Computed values

Compound  Symmetry  Method  Real part of the dielectric function at 633 nm  Dielectric loss factor ε″ at 633 nm wavelength
tetragonal La5Pt2As  No. 140  DFT (r2SCAN)  -6.3  13